First-principles data

BaMg2P2 (barium magnesium phosphide) [P-3m1]; r²SCAN; energy of formation -1.1 eV/atom
K2Ag3Pb2O6 (potassium silver lead oxide) [P-31m]; r²SCAN; energy of formation -0.9 eV/atom
ScPd2B (scandium palladium boride) [P6_222]; r²SCAN; energy of formation -0.7 eV/atom
LiAlSe2 (lithium aluminum selenide) [Pna2_1]; r2SCAN+rVV10; energy of formation -1.2 eV/atom
Y2Ni12Ge7 (yttrium nickel germanide) [P-6]; r²SCAN; energy of formation -0.5 eV/atom
Sc3Al [P63/mmc]; r²SCAN; energy of formation -0.3 eV/atom
intermetallic Gd3Pd4Zn4 [Immm]; r²SCAN; energy of formation -0.7 eV/atom
In2Ga4O9 [P-1]; r²SCAN; energy of formation -2.0 eV/atom
K2Sn2S5 [C2/c]; r2SCAN+rVV10; energy of formation -0.9 eV/atom
Y2VO5 (yttrium vanadium oxide) [C2/c]; HSE; energy of formation -3.3 eV/atom
α-MnS; r²SCAN; energy of formation -1.1 eV/atom; vs expt.: formation enthalpy = -51.2 kcal/mol (α, 298 K)
SrLa2Sc2O7 (strontium lanthanum scandium oxide) [I4/mmm]; HSE; energy of formation -3.5 eV/atom